{"compound": "Ge4SSe2Te", "space_group": "Cm", "method": "DFT (LDA)", "remark": "doubtful: it includes the strain energy of another functional's geometry", "energy relative to the Pm order with 44% unlike pairs [meV/atom]": 1.250}